Calculated properties

1. lithium nickel niobium oxide (LiNiNbO₄) (space group P4₁22), temperature: 300: Boltzmann equation in r2SCAN+U average frequency-normalised phonon broadening at 300 K from r2SCAN+U Boltzmann transport calculations 2.57 %, wave-like tunneling fraction of the lattice thermal conductivity at 300 K from the Boltzmann transport equation with r2SCAN+U 11.31 %